formula; symmetry; method; calculated band gap [eV]
orthorhombic MgS2; Pnnm; HSE06 hybrid DFT; 3.1